the titanium vanadium arsenide TiVAs (Pnma, #62) was studied in r²SCAN, where its CIELAB lightness L* equals 78, its color coordinate a* equals 1, its CIE b* equals 1 and its C* equals 2.

Within r2SCAN+U, the barium silver copper oxide Ba<sub>4</sub>AgCuO<sub>6</sub> (Cmcm, #63) is found to have an Ag 4d orbital occupancy per atom of 9.6, a DOS-weighted average of E − E<sub>VBM</sub> over occupied Ag 4d states of -3.17 eV, a Ba 5p orbital occupancy per atom of 5.9, a DOS-weighted average of E − E<sub>VBM</sub> over occupied Ba 5p states of -11.13 eV, a Cu 3d orbital occupancy per atom of 9.1 and a DOS-weighted average of E − E<sub>VBM</sub> over occupied Cu 3d states of -4.26 eV.

the rubidium lithium plutonium selenide Rb<sub>2</sub>Li<sub>2</sub>PuSe<sub>4</sub> (C2/m, #12) was studied in r2SCAN+rVV10 shifted to the HSE06 gap, where its long-wavelength refractive index equals 2.32, its high-frequency dielectric constant equals 5.37, its refractive index n (λ = 589 nm) equals 2.58, its Δn(λ → ∞) equals 0.263, its refractive-index anisotropy at 589 nm equals 0.315 and its direct absorption onset at α = 1 μm⁻¹ equals 1.65 eV.

the erbium aluminum silicide Er<sub>2</sub>Al<sub>3</sub>Si<sub>2</sub> (C2/m, #12) was studied in r²SCAN (remark: metallic, and in good metals electrons carry most of the heat), where its K/G equals 1.31, its longitudinal elastic wave velocity (v<sub>l</sub>) equals 5.67 km/s, its shear wave velocity equals 3.49 km/s, its v<sub>m</sub> equals 3.85 km/s, its characteristic Debye temperature Θ equals 433 K and its κ<sub>min</sub> equals 1.0 W/m·K.

Within r2SCAN+rVV10, LaPSe (Pnma, #62) is found to have a G of 40.1 GPa, a Young's modulus E of 101 GPa, a Poisson ratio (ν) of 0.26, a D<sub>calc</sub> of 5.56 g/cm³, a modulus of hydrostatic compression of 68.6 GPa and a universal elastic anisotropy index of 0.38.

Within r²SCAN, the calcium zirconium boride CaZrB<sub>4</sub> (P6/mmm, #191) is found to have an electronic DOS at the Fermi energy of 0.28 per eV per atom.

Within r2SCAN+rVV10, CsRbOsO4 (I-4) is found to have an energy offset between the first and second valence bands of 1.54 eV.

Within r²SCAN, Y<sub>3</sub>GeN (Cmcm, #63) is found to have a second-order elastic constant C<sub>44</sub> of 63.0 GPa, a second-order elastic constant C<sub>55</sub> of 67.4 GPa and a second-order elastic constant C<sub>66</sub> of 71.4 GPa.

Within r2SCAN with spin–orbit coupling, Sc<sub>2</sub>K<sub>2</sub>P<sub>2</sub>O (I4/mmm, #139) is found to have a magnitude of the valence-band spin splitting of 0.00 meV, a valence-band spin-splitting coefficient α of 0.00 eV Å, a conduction-band spin splitting of 0.00 meV and a conduction band spin splitting parameter α<sub>c</sub> of 0.00 eV Å.

ordered Ba<sub>0.5</sub>Ca<sub>0.5</sub>AgP (P-3m1, #164) was studied in r2SCAN shifted to the HSE06 gap, where its long-wavelength refractive index equals 3.30, its high-frequency dielectric constant equals 10.9, its refractive index n (λ = 589 nm) equals 3.99, its Δn(λ → ∞) equals 0.374, its refractive-index anisotropy at 589 nm equals 0.377 and its direct absorption onset at α = 1 μm⁻¹ equals 1.07 eV.

Within r²SCAN, intermetallic ScIrZnGa (F-43m, #216) is found to have an ε″ (interband, 0.5 eV) of 32, an ε″ (interband, 0.75 eV) of 19, an ε″ (interband, 1 eV) of 12, an ε″ (interband, 1.25 eV) of 6.7, an ε″ (interband, 1.5 eV) of 9.0 and an ε″ (interband, 2 eV) of 14.

Within r2SCAN+U, the magnesium tungsten fluoride MgWF<sub>6</sub> (R-3, #148) is found to have a tungsten site moment of 0.96 μB.

Sc2Ru3Sn5 (I-43m) was studied in r²SCAN, where its V/N equals 20.3 Å³/atom.

Within HSE, URbOS<sub>2</sub> (P2<sub>1</sub>/m, #11) is found to have a largest magnitude of the magnetisation integrated over one U-centred atomic sphere of 0.80 μB.

the barium rhodium antimonide BaRh<sub>6</sub>Sb<sub>4</sub> (P-6m2, #187) was studied in r²SCAN, where its Drude plasma energy ħΩ_p equals 3.10 eV, its v<sub>F</sub>,rms equals 3.51 ×10⁵ m/s, its product of electrical resistivity ρ and carrier mean free path λ equals 20.1 ×10⁻¹⁶ Ω m², its lowest Drude plasma frequency equals 2.99 eV, its Drude plasma energy (maximum over directions) equals 3.32 eV and its ρ × λ (best axis) equals 17.9 ×10⁻¹⁶ Ω m².

Y6TeS12 (R-3) was studied in r²SCAN, where its ε″ (interband, 3 eV) equals 4.1 and its ε″ (interband, 5 eV) equals 7.1.

Within r²SCAN, the niobium vanadium silicide Nb<sub>2</sub>V<sub>3</sub>Si (P6<sub>3</sub>/mmc, #194) is found to have an ε″ (interband, 3 eV) of 19 and an ε″ (interband, 5 eV) of 12.

Ag2Zn5Al (Pbam) was studied in r²SCAN, where its E<sub>f</sub> equals 0.03 eV/atom.

the lithium calcium ruthenium oxide Li<sub>3</sub>Ca<sub>2</sub>RuO<sub>6</sub> (C2/m, #12) was studied in r²SCAN, where its formation energy relative to the convex hull equals 35 meV/atom, its atomization energy per atom equals 4.93 eV/atom and its D<sub>calc</sub> equals 3.71 g/cm³.

Within r²SCAN, the zirconium cobalt copper arsenide Zr<sub>4</sub>CoCuAs<sub>2</sub> (Pm, #6) is found to have a second-order elastic constant C<sub>46</sub> of 13.6 GPa.

Within r2SCAN+rVV10, the sodium indium neptunium chloride NaIn<sub>2</sub>NpCl<sub>6</sub> (C2/m, #12) is found to have an effective electron mass at 7° to the a direction of 1.0 m0, an effective electron mass in the b direction of 1.8 m0 and an effective mass of electrons at an angle of 7° to the normal of the ab plane of 5.4 m0.

Within r2SCAN+rVV10, C<sub>19</sub>H<sub>18</sub>ClNO (P-1, #2) is found to have a magnitude of C<sub>Q</sub>(N) of 0.890 MHz, a highest N NQR frequency of 0.727 MHz, an electric field gradient (EFG) V<sub>zz</sub> at chlorine nuclei of 2.47 ×10²¹ V/m², a quadrupole asymmetry parameter for chlorine of 0.72, a magnitude of C<sub>Q</sub>(Cl) of 4.87 MHz and a highest Cl NQR frequency of 2.64 MHz.

Zn<sub>3</sub>Cu<sub>6</sub>As<sub>4</sub>S<sub>12</sub> (P1, #1) was studied in r²SCAN, where its conduction-band effective mass equals 1.20 m0.

RbLuBeF6 (P21/m) was studied in r²SCAN, where its formation energy relative to the convex hull equals 0.0 meV/atom, its atomization energy per atom equals 5.43 eV/atom and its D<sub>calc</sub> equals 5.32 g/cm³.

Within r2SCAN+U, the cesium rubidium neptunium oxide Cs<sub>2</sub>RbNp<sub>2</sub>O<sub>7</sub> (P-1, #2) is found to have a distance between the nearest neptunium and oxygen atoms of 1.90 Å, a distance between the nearest rubidium and oxygen atoms of 3.04 Å and a distance between the nearest cesium and oxygen atoms of 3.10 Å.

the titanium platinum phosphide TiPtP (Pnma, #62) was studied in r²SCAN, where its V/N equals 14.5 Å³/atom.

intermetallic Pd<sub>2</sub>CuAu (Fm-3m, #225) was studied in r²SCAN, where its distance between the nearest palladium and gold atoms equals 2.69 Å and its distance between the nearest palladium and copper atoms equals 2.69 Å.

C18H18O2 (P-1) was studied in r2SCAN+rVV10, where its formation energy relative to the convex hull equals 154 meV/atom, its atomization energy per atom equals 5.04 eV/atom and its D<sub>calc</sub> equals 1.28 g/cm³.

Within r2SCAN+rVV10 shifted to the HSE06 gap, C<sub>14</sub>H<sub>17</sub>NO<sub>6</sub>S (P-1, #2) is found to have a direct absorption onset at α = 1 μm⁻¹ of 3.60 eV, a computed absorption onset relative to the band gap of 0.14 eV, a direct absorption onset at α = 10 μm⁻¹ of 3.64 eV, an α<sub>dir</sub>(589 nm) of 0.00 per μm and a photovoltaic efficiency limit of a 0.5 μm film from direct optical transitions of 1.0 %.

Within r2SCAN+U, the potassium barium plutonium oxide K<sub>2</sub>BaPu<sub>2</sub>O<sub>7</sub> (I4/mmm, #139) is found to have a magnitude of C<sub>Q</sub>(Ba) of 8.30 MHz and a highest Ba NQR frequency of 4.16 MHz.

Within r2SCAN shifted to the HSE06 gap, PbMgCr2O8 (P-3m1, No. 164) is found to have a long-wavelength refractive index of 2.11, a high-frequency dielectric constant of 4.44, a refractive index n (λ = 589 nm) of 2.20, a Δn(λ → ∞) of 0.043, a refractive-index anisotropy at 589 nm of 0.074 and a V-number of 15.

C<sub>16</sub>H<sub>22</sub>N<sub>10</sub>O<sub>10</sub> (P-1, #2) was studied in HSE, where its computed band-gap energy equals 3.87 eV.